r2SCAN+rVV10//rev-vdW-DF2 gives the reaction MoO2Br2* → MoOBr2* + O* on Mo(110) precovered with 10.7 NH per nm² (1.12 nm² cell) (remark: the same calculation in rev-vdW-DF2 missed its lab check on clean surfaces' barriers; the layer rearranges into a higher form than its reference, and a lower one may exist; the barrier may be far too high, as the path may not begin at the reactant's lowest pose) an E_a from the adsorbed reactant of 1.13 eV.